Calculated properties

rSCAN predicts that BiO₃Sc (space group P3̄m1, trigonal) has a calculated Eg (direct) of 2.354 eV.